Computed values

r2SCAN, from the Fermi surface gives the Ni-Ir compound Ni2Ir [No. 63] an average plasma frequency of 5.01 eV.
Boltzmann equation in r2SCAN gives LiSi2N3 [No. 36] a ratio of coherence conductivity κc to total lattice thermal conductivity κL at 300 K (BTE with the r2SCAN functional) of 0.56 %, a lattice thermal conductivity anisotropy ratio κ_max/κ_min at 300 K (BTE, r2SCAN) of 1.39, a r2SCAN BTE phonon thermal conductivity κph in the direction of poorest heat conduction at 300 K of 50.34 W/m-K, a mean ratio of phonon line width to phonon frequency at 300 K (DFT-BTE, r2SCAN) of 0.39 % and a κl,avg at T = 300 K (r²SCAN) of 62.35 W/m-K.
r2SCAN+U predicts that Cs2Fe2ZrMo6O24 [No. 2] has a theoretical energy gap of 3.03 eV.
G0W0 from r2SCAN, with spin-orbit coupling where it matters, at 300 K predicts that ZnAl2GeN4 [No. 31] has an electron DOS effective mass (G0W0) of 0.26 m_e.
Meep, on r2SCAN+rVV10 gives the Pr-Sn-Bi compound Pr4SnBi2 [No. 122] (gap: HSE06, wavelength: 193, period: 100, width: 30, height: 150) an ER of the wire-grid polarizer (WGP) at 193 nm of 14.0 dB and a transmittance of the wire-grid polariser at a wavelength of 193 nm of 30 %.
r²SCAN gives GaGeO3 [No. 162] a lattice thermal conductivity along the most conductive direction at 300 K (BTE, r2SCAN) of 29.96 W/m-K.
r2SCAN+U gives the sodium copper iron oxide Na3Cu2FeO6 [No. 12] a cell volume per atom of 10.2 A^3/atom.
Boltzmann equation in r2SCAN predicts that the lithium vanadium fluoride Li4V2F9 [No. 165] (remark: without scattering by spins) has a lattice thermal conductivity anisotropy ratio κ_max/κ_min at 300 K (BTE, r2SCAN) of 1.11, a r2SCAN BTE phonon thermal conductivity κph in the direction of poorest heat conduction at 300 K of 2.65 W/m-K and a κl,avg at T = 300 K (r²SCAN) of 2.74 W/m-K.
G0W0 from r2SCAN predicts that Zn5SeS4 [No. 119] has an n-type Fermi surface complexity factor Nv*K* from G0W0 of 1, a G₀W₀ conduction-band effective mass in the light-mass direction of 0.19 m_e, a maximum eigenvalue of the G0W0 electron effective mass tensor of 0.19 m_e, an assured Fermi surface complexity factor for electrons from G0W0 of 1 and an assured electron density-of-states effective mass (G0W0) of 0.19 m_e.
r2SCAN+rVV10 gives the cesium yttrium zinc telluride CsYZnTe3 [No. 63] a lattice thermal conductivity κa at 300 K from r2SCAN BTE calculations of 1.95 W/m-K, a κL along b at 300 K (r2SCAN, phonon BTE) of 0.55 W/m-K, a lattice thermal conductivity along [001] at 300 K obtained by solving the BTE with r2SCAN force constants of 1.23 W/m-K, a phonon mean free path at 50% cumulative lattice thermal conductivity at 300 K (BTE, r2SCAN) of 11.7 nm, a r2SCAN-BTE orientationally averaged lattice thermal conductivity at 300 K in the isotopically pure limit of 1.25 W/m-K and a four-phonon scattering fraction for heat-carrying modes at 300 K from the Boltzmann transport equation with r2SCAN of 11.6 %.
r²SCAN gives the (112) surface of DyIr2Si2 [P4/nmm] a work function Φ of 4.35 eV.
HSE gives the barium terbium selenide BaTb2Se4 [No. 62] (remark: 4f levels left out) a theoretical energy gap of 2.14 eV.